DFT results

formula	case	theory	remark	binding energy (positive if bound) relative to interstitial H 4.3 Å into the β-Ga2O3 (Fermi level at the CBM of β-Ga2O3) [eV]
W on Ga's site with added H near the interface of amorphous Al2O3 on β-Ga2O3(-201)	0.3 Å into the β-Ga2O3 from interface 1	HSE06	one site in one model; not checked against measurements	1.32